crystal & theory & remark & domain wall energy density [mJ/m²] \\
\hline
180° ferroelectric domain wall on (100) in tetragonal PbTiO3 & HSE06 on r2SCAN+rVV10 geometries & not checked against measurements & 243.6 \\